First-principles data

formula	space group	theory	transverse speed of sound in a polycrystal [km/s]	elastic Debye temperature [K]
MgCdHf2Re4Fe4	P1	MACE-MPA-0 (machine-learned potential)	2.275	303.9